Simulation summary

compound & system & method & remark & Hirshfeld moment of V [μB] & net spin moment [μB] \\
\hline
single V atom on free-standing ML 1T-ZrS$_{2}$ with a top-bottom S vacancy pair at the shortest possible separation & at the transition state for passing through & r2SCAN+rVV10 & the spin state depends on the k-mesh & 2.92 & 1 \\